Computed values

amorphous indium gallium zinc oxide with an atomic ratio of In:Ga:Zn = 1:1:2, O atom (neighbours Ga at 1.91 Å (which has 3 O), Zn at 2.11 Å (4 O), In at 2.12 Å (5 O), In at 2.31 Å (6 O); 2.36 Å from the defect) at an O vacancy (charge 0; the missing O was bonded to 1 In, 1 Ga and 1 Zn; nearest metals Ga at 1.4 Å, In at 1.8 Å, Zn at 2.4 Å, Zn at 3.2 Å and Zn at 3.3 Å), spectrum broadened by 1 eV, photon energies calibrated using the experimental ZnO peak / r²SCAN with half a core hole (remark: such values missed their lab check; a learned potential made the glass) / X-ray absorption onset E<sub>onset</sub> at the O K edge (0.25 Mb criterion) 531.04 eV / E<sub>centroid</sub> (O K-edge XAS, 528–548 eV) 538.75 eV / E<sub>peak</sub> (O K-edge XAS, peak 1 of 4) 532.4 eV / O K-edge XAS peak position (peak 2 of 4) 536.8 eV / O K-edge XAS peak energy E<sub>peak</sub> (3rd of 4) 538.7 eV / position of the 4th of 4 absorption peaks at the O K edge 544.8 eV
amorphous indium gallium zinc oxide with an atomic ratio of In:Ga:Zn = 1:1:4, O atom (neighbours Ga at 1.82 Å (which has 5 O), Zn at 1.91 Å (4 O), In at 2.10 Å (6 O)), no defects, quench #6, broadening = 1 eV, energy calibrated to expt. ZnO peak / r²SCAN with a full core hole (remark: such values missed their lab check; a learned potential made the glass) / X-ray absorption onset E<sub>onset</sub> at the O K edge (0.25 Mb criterion) 532.10 eV / E<sub>centroid</sub> (O K-edge XAS, 528–548 eV) 538.74 eV / E<sub>peak</sub> (O K-edge XAS, peak 1 of 3) 533.9 eV / O K-edge XAS peak position (peak 2 of 3) 537.6 eV / O K-edge XAS peak energy E<sub>peak</sub> (3rd of 3) 544.1 eV
amorphous In-Ga-Zn oxide (In:Ga:Zn = 3:2:1), O atom (of a hydroxyl; neighbours Ga at 1.92 Å (which has 4 O), In at 2.17 Å (6 O), In at 2.46 Å (6 O); H at 0.998 Å; 1.0 Å from the defect) at interstitial H (charge +1; as a hydroxyl; nearest metals Ga at 2.5 Å, In at 2.6 Å, Ga at 2.6 Å, In at 2.7 Å and In at 2.8 Å), 1 eV broadening, energy scale calibrated to ZnO's measured peak / r²SCAN with half a core hole (remark: such values missed their lab check; a learned potential made the glass) / X-ray absorption onset E<sub>onset</sub> at the O K edge (0.25 Mb criterion) 534.09 eV / E<sub>centroid</sub> (O K-edge XAS, 528–548 eV) 540.24 eV / E<sub>peak</sub> (O K-edge XAS, peak 1 of 2) 536.1 eV / O K-edge XAS peak position (peak 2 of 2) 540.6 eV
amorphous Ga-Zn oxide (Ga:Zn = 1:5), O atom (neighbours Ga at 1.87 Å (which has 4 O), Zn at 1.96 Å (4 O), Zn at 2.02 Å (3 O), Zn at 2.26 Å (4 O); 2.62 Å from the defect) at an O vacancy (charge 0; the missing O was bonded to 1 Ga and 2 Zn; nearest metals Ga at 1.5 Å, Zn at 1.5 Å, Zn at 1.8 Å, Ga at 3.1 Å and Zn at 3.2 Å), 1 eV broadening, energy scale calibrated to ZnO's measured peak / r²SCAN with a full core hole (remark: such values missed their lab check; a learned potential made the glass) / X-ray absorption onset E<sub>onset</sub> at the O K edge (0.25 Mb criterion) 532.32 eV / E<sub>centroid</sub> (O K-edge XAS, 528–548 eV) 538.69 eV / E<sub>peak</sub> (O K-edge XAS, peak 1 of 2) 533.9 eV / O K-edge XAS peak position (peak 2 of 2) 542.2 eV
amorphous In-Ga oxide (In:Ga = 2:1), O atom (neighbours In at 2.13 Å (which has 6 O), In at 2.13 Å (6 O), In at 2.14 Å (5 O), In at 2.45 Å (6 O)), defect-free, quenched sample 7, 1 eV broadening, energy scale calibrated to ZnO's measured peak / r²SCAN with a full core hole (remark: such values missed their lab check; a learned potential made the glass) / X-ray absorption onset E<sub>onset</sub> at the O K edge (0.25 Mb criterion) 531.58 eV / E<sub>centroid</sub> (O K-edge XAS, 528–548 eV) 538.38 eV / E<sub>peak</sub> (O K-edge XAS, peak 1 of 3) 533.3 eV / O K-edge XAS peak position (peak 2 of 3) 536.5 eV / O K-edge XAS peak energy E<sub>peak</sub> (3rd of 3) 538.7 eV
amorphous indium gallium zinc oxide with an atomic ratio of In:Ga:Zn = 2:1:2, O atom (neighbours Zn at 2.01 Å (which has 4 O), In at 2.03 Å (4 O), In at 2.10 Å (5 O)), no defects, quench #6, broadening = 1 eV, energy calibrated to expt. ZnO peak / r²SCAN with a full core hole (remark: such values missed their lab check; a learned potential made the glass) / X-ray absorption onset E<sub>onset</sub> at the O K edge (0.25 Mb criterion) 530.98 eV / E<sub>centroid</sub> (O K-edge XAS, 528–548 eV) 538.44 eV / E<sub>peak</sub> (O K-edge XAS, peak 1 of 4) 532.2 eV / O K-edge XAS peak position (peak 2 of 4) 538.2 eV / O K-edge XAS peak energy E<sub>peak</sub> (3rd of 4) 543.6 eV / position of the 4th of 4 absorption peaks at the O K edge 546.6 eV
amorphous indium gallium zinc oxide with an atomic ratio of In:Ga:Zn = 1:2:1, O atom (of a hydroxyl; neighbours Ga at 1.90 Å (which has 4 O), Ga at 1.95 Å (5 O); H at 0.967 Å; 0.97 Å from the defect) at interstitial H (charge +1; as a hydroxyl; nearest metals Ga at 2.4 Å, Ga at 2.5 Å, Zn at 2.9 Å, In at 3.1 Å and Ga at 3.2 Å), spectrum broadened by 1 eV, photon energies calibrated using the experimental ZnO peak / r²SCAN with half a core hole (remark: such values missed their lab check; a learned potential made the glass) / X-ray absorption onset E<sub>onset</sub> at the O K edge (0.25 Mb criterion) 534.84 eV / E<sub>centroid</sub> (O K-edge XAS, 528–548 eV) 540.44 eV / E<sub>peak</sub> (O K-edge XAS, peak 1 of 2) 538.4 eV / O K-edge XAS peak position (peak 2 of 2) 547.2 eV
amorphous InZnO_x (In/Zn = 1/1), O atom (neighbours In at 2.14 Å (which has 5 O), In at 2.15 Å (4 O), In at 2.16 Å (4 O); 1.53 Å from the defect) at an O vacancy (charge +2; the missing O was bonded to 4 In; nearest metals In at 1.7 Å, In at 2.5 Å, In at 2.7 Å, In at 2.7 Å and Zn at 3.5 Å), spectrum broadened by 1 eV, photon energies calibrated using the experimental ZnO peak / LAK with a full core hole on r²SCAN geometries (remark: such values missed their lab check; a learned potential made the glass; the structure isn't a minimum in HSE06) / X-ray absorption onset E<sub>onset</sub> at the O K edge (0.25 Mb criterion) 531.00 eV / E<sub>centroid</sub> (O K-edge XAS, 528–548 eV) 537.97 eV / E<sub>peak</sub> (O K-edge XAS, peak 1 of 2) 532.1 eV / O K-edge XAS peak position (peak 2 of 2) 537.9 eV
amorphous In-Zn oxide (In:Zn = 1:5), O atom (neighbours Zn at 1.89 Å (which has 3 O), Zn at 1.95 Å (4 O), Zn at 2.10 Å (5 O), In at 2.19 Å (5 O)), defect-free, quenched sample 6, 1 eV broadening, energy scale calibrated to ZnO's measured peak / LAK with a full core hole on r²SCAN geometries (remark: such values missed their lab check; a learned potential made the glass) / X-ray absorption onset E<sub>onset</sub> at the O K edge (0.25 Mb criterion) 531.77 eV / E<sub>centroid</sub> (O K-edge XAS, 528–548 eV) 538.57 eV / E<sub>peak</sub> (O K-edge XAS, peak 1 of 4) 533.4 eV / O K-edge XAS peak position (peak 2 of 4) 534.9 eV / O K-edge XAS peak energy E<sub>peak</sub> (3rd of 4) 537.5 eV / position of the 4th of 4 absorption peaks at the O K edge 540.9 eV
amorphous GaZnO_x (Ga/Zn = 5/1), O atom (of those within 4 Å) whose 1s level changes most at an O vacancy (charge +2) / r²SCAN with half a core hole (remark: such values missed their lab check; a learned potential made the glass; some sites include a lasting rearrangement of the glass) / average O K-edge XAS onset for the 5 atoms with 3 Ga and 1 Zn nearest neighbors (σ<sub>abs</sub> = 0.25 Mb, 1 eV broadening, calibrated against the measured peak of ZnO) 532.70 eV / normalized first moment of the O K-edge absorption spectrum over 528–548 eV (1 eV broadening, calibrated to the measured ZnO peak, 35-site average) 539.07 eV / lowest of 35 site-resolved oxygen K-edge absorption centroids (taken from 528 to 548 eV, spectra broadened by 1 eV and calibrated to the experimental ZnO peak) 538.61 eV / centroid energy E<sub>c</sub> of the O K-edge X-ray absorption spectrum (integration window 528–548 eV, 1 eV broadening, measured ZnO peak as energy calibrant, largest value for 35 sites) 539.57 eV / 1-sigma spread of the intensity-weighted mean energy of the O K-edge absorption over 35 sites 0.27 eV / normalized first moment of the O K-edge XAS (528 to 548 eV, 1 eV broadening, aligned to the measured ZnO peak), averaged across the 6 sites with bonds to 2 Ga and 1 Zn 539.06 eV
melt-quenched amorphous InGaZnO<sub>4</sub> (quench rate 3 K/ps), O atom (neighbours Ga at 1.90 Å (which has 4 O), Ga at 1.98 Å (5 O), In at 2.20 Å (5 O), In at 2.23 Å (5 O); 2.24 Å from the defect) at an O vacancy (charge +2; the missing O was bonded to 3 In; nearest metals In at 1.9 Å, In at 2.3 Å, In at 2.3 Å, Ga at 3.0 Å and Ga at 3.5 Å), spectrum broadened by 1 eV, photon energies calibrated using the experimental ZnO peak / LAK with a full core hole on r²SCAN geometries (remark: such values missed their lab check; a learned potential made the glass) / X-ray absorption onset E<sub>onset</sub> at the O K edge (0.25 Mb criterion) 532.57 eV / E<sub>centroid</sub> (O K-edge XAS, 528–548 eV) 538.57 eV / E<sub>peak</sub> (O K-edge XAS, peak 1 of 2) 535.0 eV / O K-edge XAS peak position (peak 2 of 2) 538.2 eV
amorphous In-Ga oxide (In:Ga = 1:2), O atom (neighbours Ga at 1.85 Å (which has 4 O), Ga at 1.87 Å (4 O), Ga at 1.91 Å (4 O); 2.35 Å from the defect) at an O vacancy (charge +2; the missing O was bonded to 4 Ga; nearest metals Ga at 2.1 Å, Ga at 2.1 Å, Ga at 2.1 Å, Ga at 2.2 Å and Ga at 3.3 Å), 1 eV broadening, energy scale calibrated to ZnO's measured peak / r²SCAN with half a core hole (remark: such values missed their lab check; a learned potential made the glass) / X-ray absorption onset E<sub>onset</sub> at the O K edge (0.25 Mb criterion) 532.78 eV / E<sub>centroid</sub> (O K-edge XAS, 528–548 eV) 539.47 eV / E<sub>peak</sub> (O K-edge XAS, peak 1 of 4) 536.0 eV / O K-edge XAS peak position (peak 2 of 4) 539.0 eV / O K-edge XAS peak energy E<sub>peak</sub> (3rd of 4) 542.9 eV / position of the 4th of 4 absorption peaks at the O K edge 546.9 eV
amorphous InZnO_x (In/Zn = 1/2), O atom (neighbours In at 2.11 Å (which has 5 O), In at 2.14 Å (6 O), In at 2.14 Å (6 O), In at 2.27 Å (5 O)), no defects, quench #2, broadening = 1 eV, energy calibrated to expt. ZnO peak / r²SCAN with half a core hole (remark: such values missed their lab check; a learned potential made the glass) / X-ray absorption onset E<sub>onset</sub> at the O K edge (0.25 Mb criterion) 531.69 eV / E<sub>centroid</sub> (O K-edge XAS, 528–548 eV) 538.71 eV / E<sub>peak</sub> (O K-edge XAS, peak 1 of 3) 533.8 eV / O K-edge XAS peak position (peak 2 of 3) 541.1 eV / O K-edge XAS peak energy E<sub>peak</sub> (3rd of 3) 547.0 eV
amorphous In-Ga-Zn oxide (In:Ga:Zn = 1:3:2), O atom (neighbours Zn at 1.92 Å (which has 4 O), Zn at 1.93 Å (4 O), In at 2.05 Å (6 O)), defect-free, quenched sample 6, 1 eV broadening, energy scale calibrated to ZnO's measured peak / r²SCAN with half a core hole (remark: such values missed their lab check; a learned potential made the glass) / X-ray absorption onset E<sub>onset</sub> at the O K edge (0.25 Mb criterion) 531.50 eV / E<sub>centroid</sub> (O K-edge XAS, 528–548 eV) 538.45 eV / E<sub>peak</sub> (O K-edge XAS, peak 1 of 4) 534.2 eV / O K-edge XAS peak position (peak 2 of 4) 536.5 eV / O K-edge XAS peak energy E<sub>peak</sub> (3rd of 4) 538.5 eV / position of the 4th of 4 absorption peaks at the O K edge 540.2 eV
amorphous GaZnO_x (Ga/Zn = 2/1), O atom (neighbours Ga at 1.82 Å (which has 4 O), Ga at 1.83 Å (4 O), Zn at 2.01 Å (5 O)), no defects, quench #7, broadening = 1 eV, energy calibrated to expt. ZnO peak / r²SCAN with half a core hole (remark: such values missed their lab check; a learned potential made the glass) / X-ray absorption onset E<sub>onset</sub> at the O K edge (0.25 Mb criterion) 532.42 eV / E<sub>centroid</sub> (O K-edge XAS, 528–548 eV) 539.24 eV / E<sub>peak</sub> (O K-edge XAS, peak 1 of 4) 534.9 eV / O K-edge XAS peak position (peak 2 of 4) 536.8 eV / O K-edge XAS peak energy E<sub>peak</sub> (3rd of 4) 539.0 eV / position of the 4th of 4 absorption peaks at the O K edge 544.6 eV
amorphous InGaO_x (In/Ga = 1/1), O atom (neighbours Ga at 1.86 Å (which has 4 O), In at 2.12 Å (5 O), In at 2.14 Å (5 O); 2.19 Å from the defect) at an O vacancy (charge +2; the missing O was bonded to 1 In and 2 Ga; nearest metals Ga at 1.8 Å, Ga at 2.3 Å, In at 2.5 Å, In at 3.1 Å and In at 3.4 Å), spectrum broadened by 1 eV, photon energies calibrated using the experimental ZnO peak / LAK with a full core hole on r²SCAN geometries (remark: such values missed their lab check; a learned potential made the glass) / X-ray absorption onset E<sub>onset</sub> at the O K edge (0.25 Mb criterion) 531.90 eV / E<sub>centroid</sub> (O K-edge XAS, 528–548 eV) 538.36 eV / E<sub>peak</sub> (O K-edge XAS, peak 1 of 2) 533.4 eV / O K-edge XAS peak position (peak 2 of 2) 545.1 eV